{"formula": "ZnF2(100) [P4_2/mnm] on GaAs(110) [F-43m]", "xc": "r²SCAN+rVV10 with HSE06 band edges", "valence offset (film less substrate) [eV]": -4.85, "conduction offset (film less substrate) [eV]": 0.00100}
{"formula": "LaOCl/ZrSe2 vdW heterojunction", "xc": "r²SCAN+rVV10 with HSE06 band edges", "electron barrier from the lower sheet into the upper [eV]": 2.77}
{"formula": "TaC(100) [Fm-3m] on Sb2Te3(0001) [R-3m]", "xc": "r²SCAN+rVV10", "remark": "this method failed a lab check: work of separation", "work of separation [J/m²]": 0.651}
{"formula": "Cu(111)/ZrO2(110) (polar orthorhombic hafnia type) interface", "expt.": "Cu on ZrO2: Schottky barrier for electrons = 3.25 eV (ALD film on (100) Si, internal photoemission)", "xc": "r²SCAN+rVV10 with HSE06 band edges", "electron barrier [eV]": 2.25}
{"formula": "monolayer ZrSe2 on V(100)", "xc": "r²SCAN+rVV10", "remark": "the sheet didn't stay whole", "unrelaxed work of separation [J/m²]": 2.38, "spacing [Å]": 1.88, "work function of the contact [eV]": 3.90, "change of vacuum level on adding the sheet [eV]": 1.17}
{"formula": "Bi3Se4(0001) [R-3m] on Ag3Sn(001) [Pmmn]", "xc": "r²SCAN+rVV10", "work of separation [J/m²]": 0.591, "shortest distance across [Å]": 2.78, "contact potential [eV]": 0.360}
{"formula": "P-31c Ti3O(0001) on Fm-3m LaP(100)", "xc": "r²SCAN+rVV10 with HSE06 band edges", "remark": "this method failed a lab check: a barrier's change between two metals on one substrate", "electron barrier [eV]": -0.496, "hole barrier [eV]": 0.570}
{"formula": "AgInSe2(110) [I-42d] on BaSnO3(110) [Pm-3m]", "xc": "r²SCAN+rVV10 with HSE06 band edges", "valence offset (film less substrate) [eV]": 2.32, "conduction offset (film less substrate) [eV]": 0.613}
{"formula": "ML WSi2N4 contacted by Ti2CCl2", "xc": "r²SCAN+rVV10 with HSE06 band edges", "remark": "this method failed a lab check: a barrier's change between two contacts, against spectra", "electron barrier [eV]": 2.00, "hole barrier [eV]": 0.698}
{"formula": "Bi(01-12) [R-3m] on BaAg2(011) [Imma]", "xc": "r²SCAN+rVV10", "work of separation [J/m²]": 0.974, "shortest distance across [Å]": 2.94, "contact potential [eV]": 1.65}
{"formula": "TiTe2(0001) [P-3m1] on top of AlAs(110) [F-43m]", "xc": "r²SCAN+rVV10 with HSE06 band edges", "remark": "this method failed a lab check: a barrier's change between two metals on one substrate", "electron barrier [eV]": 1.13, "hole barrier [eV]": 0.851}
{"formula": "InSiTe3(0001) [P-31m] on Ba2OTe(001) [P4/nmm]", "xc": "r²SCAN+rVV10 with HSE06 band edges", "valence offset (film less substrate) [eV]": -0.410, "conduction offset (film less substrate) [eV]": -1.95}
{"formula": "Ag(110) [Fm-3m] on AgCu2PS4(010) [Pmn2_1]", "xc": "r²SCAN+rVV10", "shortest distance across [Å]": 2.49, "interface dipole [eV]": -0.427}
{"formula": "Nb5Se4(110) [I4/m] on Hf(0001) [P6_3/mmc]", "xc": "r²SCAN+rVV10", "work of separation [J/m²]": 2.45, "shortest distance across [Å]": 2.59, "contact potential [eV]": -0.848}
{"formula": "CaCN2(01-12) [R-3m] on NaO(10-10) [P-62m]", "xc": "r²SCAN+rVV10 with HSE06 band edges", "valence offset (film less substrate) [eV]": -0.229, "conduction offset (film less substrate) [eV]": 0.648}
{"formula": "La2Zr2O7(110) [Fd-3m] on HgCdTe2(112) [P-4m2] [zincblende (110)]", "xc": "r²SCAN+rVV10", "work of separation [J/m²]": 0.384, "shortest distance across [Å]": 2.14, "interface dipole [eV]": -0.479}
{"formula": "P-6m2 WN(0001) on P-6m2 WC(11-20), fit 3", "xc": "r²SCAN+rVV10", "work of separation [J/m²]": 7.30, "shortest distance across [Å]": 2.13, "contact potential [eV]": 0.467}
{"formula": "CaO2(001) [I4/mmm] on Si(110) [Fd-3m], lattice match 2", "xc": "r²SCAN+rVV10", "work of separation [J/m²]": 5.46, "shortest distance across [Å]": 1.57, "interface dipole [eV]": 0.352}
{"formula": "Pt(100) [Fm-3m] on Ta3Al2C(100) [P4_132]", "xc": "r²SCAN+rVV10", "work of separation [J/m²]": 5.79, "shortest distance across [Å]": 1.99, "contact potential [eV]": 1.61}
{"formula": "D022 WNi3", "xc": "r2SCAN meta-GGA", "energy of formation [eV/atom]": -0.04}
{"formula": "Ta(110) [Im-3m] on top of Ca2ZnN2(001) [I4/mmm], lattice match 3", "xc": "r²SCAN+rVV10 with HSE06 band edges", "remark": "this method failed a lab check: a barrier's change between two metals on one substrate", "electron barrier [eV]": 0.735, "hole barrier [eV]": 0.863}
{"formula": "PtSe2(0001) [P-3m1] on BaTe(100) [Fm-3m]", "xc": "r²SCAN+rVV10", "shortest distance across [Å]": 3.39, "interface dipole [eV]": 0.773}
{"formula": "V2B3(010) [Cmcm] on YB6(110) [Pm-3m]", "xc": "r²SCAN+rVV10", "work of separation [J/m²]": 4.65, "shortest distance across [Å]": 1.67, "contact potential [eV]": -1.34}
{"formula": "La2Hf2O7(110) [Fd-3m] on BaSe3(001) [P-42_1m], lattice match 2", "xc": "r²SCAN+rVV10", "work of separation [J/m²]": 0.294, "shortest distance across [Å]": 2.01, "interface dipole [eV]": -0.667}
{"formula": "Cr3C(001) [Pnma] on Cu(100) [Fm-3m], lattice match 4", "xc": "r²SCAN+rVV10", "work of separation [J/m²]": 4.12, "shortest distance across [Å]": 2.29, "contact potential [eV]": -0.0680}
{"formula": "K2PdCl4(111) [P4/mmm] on Cu3AsS4(110) [Pmn2_1]", "xc": "r²SCAN+rVV10", "work of separation [J/m²]": 0.233, "shortest distance across [Å]": 2.39, "interface dipole [eV]": -0.212}
{"formula": "In(101) [I4/mmm] on Hf3AlN(010) [Cmcm], lattice match 4", "xc": "r²SCAN+rVV10", "work of separation [J/m²]": 3.06, "shortest distance across [Å]": 3.04, "contact potential [eV]": -0.303}
{"formula": "MnPt(110) [P4/mmm] on MoO3(100) [Pnma]", "xc": "r²SCAN+rVV10", "shortest distance across [Å]": 1.95, "interface dipole [eV]": -1.99}
{"formula": "4H-SiC with an a-NbYO4 overlayer", "xc": "r2SCAN meta-GGA", "remark": "a learned potential made the glass", "insulator density [g/cm³]": 4.66, "insulator's optical permittivity": 4.00}
{"formula": "Cmc21 Sr2Nb2O7(010) on Pnnm InS(010)", "xc": "r²SCAN+rVV10", "work of separation [J/m²]": 0.585, "shortest distance across [Å]": 2.28, "interface dipole [eV]": -1.92}
{"formula": "GeSn (Sn content 9.375%)/Ge heterojunction (substrate: Ge0.90625Sn0.09375(001))", "xc": "HSE06 + spin-orbit coupling", "electron barrier from the first layer into the second [eV]": 0.117, "hole barrier from the first layer into the second [eV]": 0.0255, "calculated first layer's gap [eV]": 0.363, "calculated second layer's gap [eV]": 0.506}
{"formula": "Ge3Te2Se", "sg": "P3m1, trigonal", "xc": "r²SCAN+rVV10", "bulk modulus [GPa]": 39}